## reaction SiH2Br* → SiHBr* + H* on Si-terminated ZrSi2(021) (axes c < a < b)
rev-vdW-DF2 results
remark: this method missed its lab check
ETS − EIS, with the adsorbed reactant as initial state: 0.51 eV

## Mo in Im-3m, Br–vacancy complex
RPBE on rescaled r2SCAN geometries results
remark: not checked against measurements; the small cell strains the interstitial, raising its energy
base-10 logarithm of the number of vacancies per host atom needed to bind half of the bromine atoms at 100 °C: -105.2
base-10 logarithm of the number of vacancies per host atom needed to bind half of the bromine atoms at 400 °C: -58.4
base-10 logarithm of the number of vacancies per host atom needed to bind half of the bromine atoms at 800 °C: -36.7

## a shorted capacitor of tetragonal (P4mm) BaTiO3 (001) between Al(001) electrodes, 17 cation planes thick, ending in BaO, fcc Al strained to fit the film, abrupt single-domain model
r2SCAN+rVV10 results
remark: not checked against measurements; an electrode reconstructed
out-of-plane strain at the film center relative to bulk with the same in-plane lattice parameters: -0.9 %

## wurtzite ZnO doped with 66.7% Mg on the cation sites, (0001) film, equibiaxial strain 0%, one SQS realization (Mg32Zn16O48), lowest unconstrained path found for polarization switching in 48 f.u.
HSE06 on r2SCAN+rVV10 geometries results
calculated band gap (at the transition state): 4.10 eV

## otherwise H-covered 4H-SiC(000-1), reaction SiH3Cl(g) → SiH3* + Cl* (dissociative adsorption) at two neighbouring top atoms (bare C and bare C), 0.98 nm² cell
RPBE//r2SCAN+rVV10 results
remark: not checked against measurements
adsorption energy before reaction (negative if bound): 0.20 eV
ΔE_rxn from the separated reactants to the product: -1.88 eV

## perovskite CaTiO3 with 1 La for Ca and 1 Al for Ti in 8 formula units, one quasi-random cell, stress-free, space group P1, pseudocubic axes a ≤ b ≤ c, single domain at 0 K and fixed strain
LDA results
remark: the same calculation in r2SCAN+rVV10 missed its lab check; functionals disagree over twofold along one direction; r2SCAN+rVV10 overestimates undoped CaTiO3's permittivity
mean zero-frequency dielectric permittivity ε(0): 134
static relative permittivity along the a axis: 113
total (electronic + ionic) dielectric constant along b: 147
c-axis static dielectric constant: 143

## bare Ru(0001), adsorbed product of the step aniline → NHPh* + H* (aniline dissociates at a bond to H), coverage 0.99 per nm²
r2SCAN on r2SCAN+rVV10 geometries results
remark: the product may have lower forms
electron work function (EWF) with adsorbate: 4.14 eV

## amorphous In-Ga-Zn oxide (In:Ga:Zn = 1:4:1), O atom (bonded to 3 Ga; 3.86 Å from the defect) at interstitial H (charge +1; as a hydroxyl; nearest metals Ga at 2.5 Å, Zn at 2.5 Å, In at 3.0 Å, Ga at 3.4 Å and In at 3.4 Å)
r2SCAN results
remark: such values missed their lab check; a learned potential made the glass
C_Q(¹⁷O): 4.89 MHz
asymmetry parameter η of the electric field gradient tensor: 0.26